Q: What does HSE06 on r²SCAN+rVV10 geometries give for La-substituted rutile TiO2 with interstitial lithium (8-f.u. supercell, 2 La_Ti, 2 Li_i) (lowest arrangement found, stress-free, space group Ima2) (remark: not checked against measurements)?
A: The calculated band gap E_g is 4.32 eV.

Task: estimate the B2GP-PLYP-D3(BJ)//ωB97X-D3(BJ) result for the gas-phase dissociation GeCl4(NMe3) → GeCl3(NMe3) + Cl (remark: not checked against measurements).
Answer: bond dissociation energy at 0 K 3.24 eV

Q: What does ωB97M-V//ωB97X-D3(BJ) give for the gas-phase dissociation GeH2Me⁺ → GeH2 + CH3⁺ (remark: not checked against measurements)?
A: The D(0 K) is 4.59 eV.

Q: What does r²SCAN give for the N self-interstitial (N(i)) in β-Si3N4 (M_tot = 0 μ_B at q = -1, M_tot = 1 μ_B at q = -2, metastable state at q = -1) (remark: one charge is never the lowest (negative U); this method missed its lab check)?
A: The (-2/-1) level relative to the valence band maximum is 3.33 eV and the (-2/-1) level's depth below the conduction band minimum is 1.66 eV.

Task: estimate the harmonic transition-state theory on optB88-vdW//rev-vdW-DF2 result for WOF* → WF* + O* on the Si-terminated tetragonal WSi2(112) surface (remark: the same calculation in rev-vdW-DF2 missed its lab check on barriers; the surface itself rearranges).
Answer: log10(k_rev/s⁻¹) at 300 °C, per site at unit coverages 2.9

Task: estimate the RPBE ΔSCF on r²SCAN+rVV10 geometries result for a C atom (in C2H5; bonded to 2 H and C, and to Rh of the surface) of the adsorbed product of the step ZnEt2 → ZnEt* + Et* on bare Rh(111) (coverage 1.01 per nm²) (remark: not checked against measurements; the product may have lower forms).
Answer: C 1s core-level shift vs. C bonded to 3 H and C in gaseous DEZ (adsorbate-free surface work function added) -2.35 eV

Q: What does LC-ωPBE-D3(BJ)/SMD//B3LYP-D4 with no outer waters give for the aqueous conversion of [MoO2(C2H4NO2)(C2H5NO2)(OH)] (distorted octahedral, singlet, ligand bound by 1 amine N and 2 carboxyl O, protonated at amine N) to [MoO2(C2H4NO2)2] (octahedral, singlet, ligand bound by 2 amine N and 2 carboxyl O) (balanced by liquid water; ligand, in any protonation state: glycinate) (remark: not checked against measurements)?
A: The change in standard Gibbs free energy at 25 °C is 8.3 kJ mol⁻¹.

Task: estimate the ωB97M-V//r²SCAN+rVV10 result for the reaction Mg* + 2 Cl* + 2 CO(g) → Mg vacancy + MgCl2(CO)2(g) at a top Mg atom (originally bonded to 5 Cl) on MgCl2(10-14) surface (1.56 nm² slab cell) (remark: not checked against measurements).
Answer: total reaction energy per atom removed 2.62 eV

Q: What does PBE0-D3(BJ)//ωB97X-D3(BJ) give for the gas-phase ion-pair formation e⁻ + AlMeCl2 → AlCl2⁻ + CH3⁺ + e⁻ (remark: not checked against measurements)?
A: The thermodynamic threshold energy at 0 K is 11.20 eV.

Q: What does rev-vdW-DF2//r²SCAN+rVV10 give for the reaction Mo(cht)(CO)3 → Mo(cht)(CO)2* + CO* (Mo(cht)(CO)3 = tricarbonyl(cycloheptatriene)molybdenum) on clean tungsten (110) surface (in-plane cell area 1.13 nm²) (remark: r2SCAN+rVV10 missed its lab check on barriers; the adsorbed molecule has a nearly broken bond)?
A: The ΔE‡ (from the adsorbed state) is 0.53 eV.

Q: What does ωB97M-V/SMD//B3LYP-D4 give for the first transition state in the aqueous cleavage of the Si-N bond of Si(NHSiH3)2F-NHSiH3 (a cluster model of silicon nitride) by acid hydrolysis with H3O⁺ (3 further explicit waters, etchant at 1 mol/L, associative path; at this point: Si-O forms)?
A: The WBI of the Si–N bond to the leaving group is 0.83, the intrinsic atomic orbital (IAO) charge on the Si center is 1.86 e, the IAO charge on the leaving N is -1.19 e and the WBI of the forming Si–O bond is 0.08.

Task: estimate the transition-state theory on optB88-vdW//r²SCAN+rVV10 result for the reaction Mo(CO)6 → Mo(CO)5* + CO* on bare cubic TaN(100), distorted (in-plane cell area 1.54 nm², pressure of the gas 10 Pa) (remark: r2SCAN+rVV10 missed its lab check on sticking probabilities; a structure isn't fully relaxed; its electronic state is in doubt; the ideal slab's distortion is peculiar to this cell; the product can fall back, so it assumes a further step that takes 1 s; the saddle may be that of another motion).
Answer: log10 of the net turnover frequency in s⁻¹ at 150 °C, neglecting competing reactions -3.6, log10 of the net turnover frequency in s⁻¹ at 250 °C, neglecting competing reactions -2.7, log10 of the net turnover frequency in s⁻¹ at 350 °C, neglecting competing reactions -2.1 and log10 of the net turnover frequency in s⁻¹ at 450 °C, neglecting competing reactions -1.7

Task: estimate the r²SCAN+rVV10 result for Mg cluster with 5 atoms on H-covered Si(111), at one H per top Si atom (most favorable stacked or standing-up configuration).
Answer: minimum intra-cluster Mg-Mg bond length 2.97 Å, nearest-neighbor distance to a surface H atom 2.42 Å, q_B(cluster) 0.39 e, total Hirshfeld spin moment of the cluster 0.0 Bohr magnetons and metal–support adhesion energy of the whole cluster, with the free cluster held in its adsorbed shape (positive if bound) 0.50 eV

Q: What does LAK give for YMg4Cu (space group Cmmm) (r2SCAN-optimized geometry with lattice parameters c < a < b)?
A: The resistivity–mean free path product for transport along a, constant-λ approximation is 25.2 ×10⁻¹⁶ Ω m², the ρλ along the b axis at constant λ is 31.2 ×10⁻¹⁶ Ω m², the (ρ₀λ)_c, constant mean free path is 12.9 ×10⁻¹⁶ Ω m² and the resistivity × mean free path (constant MFP, based on direction-averaged conductivity) is 20.1 ×10⁻¹⁶ Ω m².

Task: estimate the DFT-LDA result for the 8-formula-unit perovskite SrTiO3 cell containing 1 Y and 1 Nb in place of Ti atoms (most stable configuration found, fully relaxed, P1 symmetry, pseudocubic a ≤ b ≤ c) (remark: the same calculation in PBEsol on the r2SCAN+rVV10 structure missed its lab check).
Answer: high-frequency dielectric constant along a 5.47, high-frequency dielectric constant along b 5.58 and optical dielectric constant along the c axis 5.57

Task: estimate the DD-r²SCAN result for an Ag dopant on a Ga site (Ag(Ga)) in β-Ga2O3 (6-fold O-coordinated Ga site, mean distance 2.00 Å, total magnetic moment 1 μB for q = +1 and 2 μB for q = 0) (remark: the host also self-traps holes; from an extrapolated curve; such barriers missed their lab check, and real ones can be far lower).
Answer: classical barrier for hole capture at charge state 0 (configuration-coordinate diagram) 0.10 eV